Q: What does DFT-PBEsol give for BaNiSe2 (space group R-3m) (remark: doubtful)?
A: The hole mass (harmonic mean over directions) is 1.026 m_e.

Q: What does vdW-DF-cx give for SrY2Ta2O9 (space group I4/mmm) (at 4 GPa)?
A: The hole mass (harmonic mean over directions) is 1.614 m_e.

Task: estimate the DFT-PBEsol result for Li2ZrWO6 (space group R3).
Answer: hole mass (harmonic mean over directions) 2.242 m_e

Q: What does DFT-PBEsol give for ScInN2 (space group R-3m)?
A: The hole mass (harmonic mean over directions) is 0.403 m_e, the shear modulus (Hill average) is 109.9 GPa, the Young's modulus (Hill average) is 277.9 GPa, the elastic constant C11 is 384.0 GPa and the elastic constant C12 is 114.4 GPa.

Task: estimate the WC result for Li2LuCl5 (space group I4/m) (-1.5% uniaxial strain along [110]) (remark: doubtful).
Answer: hole mass (harmonic mean over directions) 1.259 m_e

Task: estimate the DFT-PBEsol result for Sn2F3I (space group Cmcm) (+0.5% uniaxial strain along [100]).
Answer: hole mass (harmonic mean over directions) 0.573 m_e, energy relative to the unstrained cell 0.085 meV/atom and uniaxial stress, positive in tension 0.321 GPa

Q: What does DFT-PBEsol give for MgZn2O3 (space group C2/m) (remark: doubtful)?
A: The hole mass (harmonic mean over directions) is 1.628 m_e.

Task: estimate the DFT-PBE result for InAlO3 (space group R3) (remark: doubtful).
Answer: hole mass (harmonic mean over directions) 2.815 m_e